hybrid DFT (HSE06) run on AgF6LiPd (space group P-31c) finished: calculated energy gap = 2.17 eV